formula  system  functional  remark  defect-induced O 1s core-level binding-energy shift without final-state effects, for an individual atom 1.1 Å from the defect centre [eV]  defect-induced C 1s core-level binding-energy shift without final-state effects, for an individual atom 1.3 Å from the defect centre [eV]  defect-induced Si 2p core-level binding energy shift (initial-state approximation, single atom at 2.6 Å from the defect centre, lower-valued of 2 groups there) [eV]  defect-induced Si 2p core-level binding energy shift (initial-state approximation, single atom at 2.6 Å from the defect centre, higher-valued of 2 groups there) [eV]  defect-induced O 1s core-level binding-energy shift without final-state effects, for an individual atom 2.7 Å from the defect centre [eV]  defect-induced O 1s core-level binding-energy shift without final-state effects, for an individual atom 2.8 Å from the defect centre [eV]
SiO2 on (1-100) 4H-SiC  interstitial C (charge +1; spin moment 1 μB; 1.1 Å into the amorphous SiO2 from the interface; nearest its centre are C at 0.0 Å, O at 1.1 Å and C at 1.3 Å) in a stack  PBEsol on HSE06 geometries  atoms' shifts narrowly missed their lab check; one small model of the interface; includes a wider rearrangement of the stack; atoms move off their sites  3.04  0.91  1.01  1.11  0.75  0.84